First-principles data

Within ωB97M-V/SMD//B3LYP-D4, the aqueous cleavage of the Si-H bond of Si(OH)-H on an edge of a ten-atom cage cut from silicon and capped with H, as on a (100) face (a cluster model of silicon) by F⁻ (3 extra explicit H2O, [etchant] = 1 M, associative pathway) (remark: this method missed its lab check) is found to have an electronic energy of the reactant complex relative to the separated reactants of -53.3 kJ/mol, an electronic energy of the intermediate relative to the separated reactants (adduct) of -49.5 kJ/mol, an electronic energy of the second transition state relative to the separated reactants (Si-H breaks and 2 H transfers) of 21.9 kJ/mol and an electronic energy of the product complex relative to the separated reactants of -89.2 kJ/mol.

Within HSE06-D3(BJ)//r2SCAN+rVV10, an inhibitor layer of 1,2-ethanedithiol (bound by ethanedithiol + OH* → C2H5S2* + H2O) on a-HfO2 slab with 6.7 surface OH per nm² (simulation cell cross-section 1.19 nm²) (remark: r2SCAN+rVV10 missed its lab check on layers' densities and losses; one patch of a glass that a learned potential made; the full layer is unfavourable at 200 °C and 100 Pa) is found to have a reaction energy per added molecule (from 2.5 to 3.3 per nm²) of -0.06 eV and a reaction energy per added molecule (from 3.3 to 4.2 per nm²) of 0.44 eV.

gaseous NiCl(NH2) (name: amidochloronickel) was studied in B2GP-PLYP-D3(BJ)//ωB97X-D3(BJ) (remark: not checked against measurements), where its vertical ionization energy equals 9.75 eV, its vertical electron affinity equals 2.53 eV, its adiabatic electron affinity equals 2.57 eV and its anion vertical detachment energy equals 2.62 eV.

Ge–Ge bond rupture on H₂O attack in aqueous medium (germanium represented by the cluster Ge(OH)3–GeH3) (associative mechanism, in pure water, 3 extra water molecules treated explicitly) was studied in r2SCAN-D4/SMD//B3LYP-D4 (remark: this method missed its lab check; in ωB97M-V/SMD it lies below a neighboring minimum, so is no barrier from that side), where its Gibbs energy of the first transition state relative to the separated reactants (Ge-O forms and 2 H transfers, 25 °C) equals 66.2 kJ/mol.

Within r²SCAN, Ti-doped m-Hf0.5Zr0.5O2 (P21/c), 37.5 cat% Ti (zero stress, one Ti12Hf10Zr10O64 special quasirandom structure (SQS)) (remark: not checked against measurements) is found to have a mean optical permittivity of 5.36.

gaseous GaH2(OMe) (name: dihydrido(methoxo)gallium) was studied in r2SCAN-D4//ωB97X-D3(BJ) (remark: not checked against measurements), where its vertical ionization energy equals 10.01 eV, its adiabatic ionization energy equals 9.20 eV, its adiabatic electron affinity equals 0.38 eV and its anion vertical detachment energy equals 1.20 eV.

Within ωB97X-D3(BJ), gaseous GaMe2(iBu) (name: isobutyldimethylgallium) is found to have a zero-point energy of 5.259 eV.

Within r2SCAN with a full core hole, an O atom (neighbours Zn at 1.96 Å (which has 4 O), In at 2.07 Å (5 O), In at 2.08 Å (5 O)) in amorphous In-Ga-Zn oxide (In:Ga:Zn = 1:1:4) (defect-free, quenched sample 4, 1 eV broadening, energy scale calibrated to ZnO's measured peak) (remark: not checked against measurements; a learned potential made the glass) is found to have a peak cross-section of the O K-edge absorption (1st of 4 peaks) of 0.76 Mb, a peak cross-section of the O K-edge absorption (2nd of 4 peaks) of 0.98 Mb, a peak cross-section of the O K-edge absorption (3rd of 4 peaks) of 0.51 Mb and a peak cross-section of the O K-edge absorption (4th of 4 peaks) of 0.39 Mb.

A Zn atom (neighbours O at 1.89, 1.95, 1.97 and 2.03 Å; nearest metal Ga at 2.88 Å; 3.46 Å from the defect) at an O vacancy (charge +2; the missing O was bonded to 2 Ga and 1 Zn; nearest metals Ga at 2.2 Å, Zn at 2.3 Å, Ga at 2.6 Å, Zn at 3.0 Å and Ga at 3.3 Å) in amorphous InGaZnO4 of low density (5.24 g/cm³) was studied in LAK on r2SCAN geometries (remark: such values missed their lab check; a learned potential made the glass; the structure isn't a minimum in HSE06; includes a lasting rearrangement of the glass), where its quadrupole coupling C_Q of ⁶⁷Zn equals 20.8 MHz and its field-gradient asymmetry η equals 0.76.

The reaction aniline → NHPh* + H* (by N-H scission) on clean RuO2(110) (surface cell area 1.18 nm², p = 10 Pa) was studied in transition-state theory on optB88-vdW//r2SCAN+rVV10 (remark: r2SCAN+rVV10 missed its lab check on sticking probabilities; its electronic state is in doubt; r2SCAN+rVV10's magnetism here may be an artefact), where its log10 of the rate constant of the reaction from the adsorbed state in s⁻¹ (250 °C) equals 10.6.

A C atom (in C3H7AlO; bonded to 3 H and C; one of 2 alike) of the adsorbed product of the step O-H* + O-AlMe(OiPr)* → (O)2Al(OiPr)* + CH4 (earlier: AlMe2(OiPr) monomer binds at O-H and loses Me as CH4) on amorphous SiO2 with 4.1 OH per nm² (coverage 0.69 per nm²) was studied in PBEsol ΔSCF on r2SCAN+rVV10 geometries (remark: not checked against measurements; one small patch, and a learned potential made the glass; the surface is metastable, as it has a lower form; the product may have lower forms), where its core-level C 1s binding-energy shift (relative to C bonded to 3 H and C in gaseous AlMe2(OiPr)) equals 0.39 eV.

Bi adatom on free-standing 1H-MoS2 monolayer with a Mo monovacancy (in its most strongly bound position) was studied in r2SCAN+rVV10, where its distance from the sheet's mid-plane equals 0.00 Å, its Bader charge of Bi equals 1.31 e, its Hirshfeld moment of Bi equals 0.02 μB, its net spin moment equals 1 μB, its shortest Bi-S distance equals 2.63 Å and its shortest Bi-Mo distance equals 3.25 Å.

Within ωB97M-V//ωB97X-D3(BJ), the polar dissociation of an isolated PtBr2(CO)2 molecule to PtBr2(CO)⁻ and CO⁺ by electron impact (remark: not checked against measurements) is found to have a thermochemical threshold energy at 0 K of 12.65 eV.

Within HSE06 on HSE06+D3(BJ) geometries, an O atom (bonded to 3 Hf at 2.03 to 2.10 Å; 6.3 Å into the amorphous HfO2 from the interface) in a stack of amorphous HfO2 on single-layer WS2 (remark: one small model of the interface) is found to have an intrinsic-atomic-orbital (IAO) charge of O (ground state) of -0.76 e.

Within ωB97M-V//ωB97X-D3(BJ), the gas-phase dissociation Ge(NH2)⁺ → Ge + NH2⁺ (remark: not checked against measurements; an atom's spin-orbit lowering may be too small) is found to have a dissociation energy at 0 K of 7.98 eV.

Within optB88-vdW//rev-vdW-DF2, the reaction CH3C(O)2CHC(CH2)O* → CH3C(O)2CHC(CH)O* + H* on Ru(10-15) (remark: the same calculation in rev-vdW-DF2 missed its lab check) is found to have an activation barrier from the adsorbed reactant of 1.21 eV.

the O-transfer channel of the gas-phase CuCl + N2O reaction leading to CuOCl + N2 was studied in PBE0-D3(BJ)//ωB97X-D3(BJ) (remark: the same calculation in ωB97M-V missed its lab check on activation energies), where its transition-state enthalpy at 298 K (relative to the separated reactants, triplet path, step 1 of 2) equals 147.7 kJ/mol.

Within PBE0-D3(BJ)//ωB97X-D3(BJ), the gas-phase dissociation GaMe2(iPr) → GaMe2 + iPr (remark: not checked against measurements) is found to have a bond dissociation energy at 0 K of 2.67 eV.

Within HSE06 ΔSCF on r2SCAN geometries, an O atom (of a hydroxyl; neighbours Zn at 2.13 Å (which has 4 O), In at 2.17 Å (5 O), In at 2.39 Å (5 O); H at 1.018 Å; 1.02 Å from the defect) at interstitial H (charge +1; as a hydroxyl; nearest metals In at 2.5 Å, Zn at 2.5 Å, In at 2.7 Å, In at 2.7 Å and Zn at 2.7 Å) in amorphous In-Ga-Zn oxide (In:Ga:Zn = 1:1:2) (remark: a learned potential made the glass; without the cell's charged background, about 0.2 eV higher per unit of positive charge) is found to have a core-level O 1s binding-energy shift (relative to its element's mean in the defect-free film) of 1.42 eV.

CH3CH2CH2C adsorbed on the Pt (111) facet was studied in r2SCAN+rVV10//rev-vdW-DF2 (remark: the same calculation in rev-vdW-DF2 missed its lab check), where its formation energy (against CH4(g) and H2(g)) equals 2.01 eV.

gaseous TiF4(OH2) (name: aquatetrafluorotitanium) was studied in binary-encounter-Bethe (BEB) theory on Hartree-Fock orbitals with an ωB97M-V threshold (remark: not checked against measurements; Hartree-Fock's electronic state may differ from DFT's), where its total electron-impact ionization cross section at 200 eV equals 7.88 Å², its total electron-impact ionization cross section at 500 eV equals 5.31 Å² and its total electron-impact ionization cross section at 1000 eV equals 3.41 Å².

CCHCHCHCHC adsorbed on Si-terminated C54-TiSi2(111) was studied in RPBE//rev-vdW-DF2 (remark: the same calculation in rev-vdW-DF2 missed its lab check), where its formation energy (against CH4(g) and H2(g)) equals 9.13 eV.

Within B3LYP-D4/C-PCM, the second intermediate in the aqueous cleavage of the Si-N bond of Si(NH2)3-NH2 (a cluster model of silicon nitride) by water (3 further explicit waters, in pure water, associative path; at this point: adduct) is found to have a Si-N distance (bond to the leaving group) of 2.085 Å, a Si-O distance (new bond) of 1.757 Å and an angle between the new bond and the bond to the leaving group of 177 degrees.

Within DD-RSH-CAM, Sn on Y's site in orthorhombic YF3 (Pnma) (remark: the host's gap may be too wide; this method missed its lab check) is found to have a transition level above valence band (+1/-1) of 7.38 eV and a transition level below conduction band (+1/-1) of 6.19 eV.

Within rev-vdW-DF2, Ni(111) with adsorbed cyclo-CCHCHCHCHCH is found to have a net Bader charge on the adsorbate of -0.51 e, a work function change on adsorption (one adsorbate per 0.85 nm²) of -0.96 eV and a highest harmonic wavenumber of the adsorbate of 3064 cm-1.

the fcc-Cu(111)/melt-quenched-TiN/fcc-Cu(111) stack with a barrier of about 15 Å (mean of 3 small samples, listed from the bottom up, close-packed rows parallel, the two leads twinned) was studied in r²SCAN (remark: this method missed its lab check; a learned potential made the glass; the film is partly ordered), where its rigid work of separation (at the weakest rigid cut) equals 2.06 J/m² and its relaxed work of separation (at the weakest rigid cut) equals 1.59 J/m².

A Ga atom (bonded to 6 O; to 5 O without the defect; 3.74 Å from the defect) at interstitial H (charge -1; as H on metal; nearest metals Ga at 1.5 Å, Ga at 3.0 Å, Ga at 3.1 Å, Ga at 3.1 Å and Ga at 3.2 Å) in amorphous form of Ga2O3 was studied in r²SCAN (remark: not checked against measurements; a learned potential made the glass; usually not the lowest form at this charge; without the cell's charged background, about 0.2 eV higher per unit of positive charge; with the core hole its sign may differ), where its initial-state Ga 1s binding-energy shift (relative to its element's mean in the defect-free film) equals -0.47 eV and its initial-state Ga 1s binding-energy shift (relative to the same atom without the defect) equals -0.50 eV.

the gas-phase dissociative ionization e⁻ + Si(vinyl)Cl2 → SiCl2 + C2H3⁺ + 2 e⁻ was studied in PBE0-D3(BJ)//ωB97X-D3(BJ) (remark: not checked against measurements), where its thermochemical threshold energy at 0 K equals 11.20 eV.

A Ga atom (bonded to 5 O at 1.87 to 2.00 Å) in amorphous In-Ga-Zn oxide (In:Ga:Zn = 1:2:1) (defect-free, quenched sample 3) was studied in LAK on r2SCAN geometries (remark: such values missed their lab check; a learned potential made the glass), where its quadrupole coupling C_Q of ⁷¹Ga equals -10.1 MHz.

The point defect N_i in 4H-SiC (charge-state-specific ground-state geometry) was studied in HSE06 (remark: not checked against measurements), where its transition level above the valence band top at a hydrostatic volume change of -1.5% (0/-1) equals 1.985 eV, its transition level above the valence band top at a hydrostatic volume change of +1.5% (0/-1) equals 2.015 eV, its transition level above the valence band top at -2% biaxial strain in the (001) plane (0/-1) equals 2.053 eV, its transition level above the valence band top at +2% biaxial strain in the (001) plane (0/-1) equals 1.777 eV, its transition level above the valence band top at -1% strain under uniaxial stress along [100] in the most favourable orientation (0/-1) equals 1.916 eV and its transition level above the valence band top at +1% strain under uniaxial stress along [100] in the most favourable orientation (0/-1) equals 1.918 eV.

Within PBEsol, the band of the Ge-B stretch of BH2 bonded to two Ge (mixed with the skeletal bend at Ge bonded to B, Ge and two Si; the lower in wavenumber of 2 such; one mode per cell) at the reacting site after the step BH3(g) + H* → BH2* + H2(g) (at a surface Ge atom next to Ge) on H:Si(001)-2×1 (supercell cross-section 2.4 nm²) (remark: not checked against measurements; the product may have lower forms) is found to have an infrared intensity (per cell, field normal to the surface) of 0.0 km/mol.

Within HSE06, Si on Al's site in wurtzite AlN (P63mc) (charge 0, spin 1/2, about Cs symmetry, nucleus: Al with 4 N at 1.88 to 1.95 Å, 2.85 Å from the atom with the most spin, mean of 2 alike) (remark: this charge is never the stable one; the isotropic part lacks core polarization) is found to have a principal ²⁷Al hyperfine value (smallest in size) of 1.09 MHz, a principal ²⁷Al hyperfine value (middle in size) of 1.25 MHz and a principal ²⁷Al hyperfine value (largest in size) of 25.6 MHz.